Simulation summary

trirutile ZnTa2O6 by r2SCAN meta-GGA -> Zn-projected ⟨ωph⟩ 159 cm-1, Ta-projected ⟨ωph⟩ 166 cm-1, O-projected ⟨ωph⟩ 451 cm-1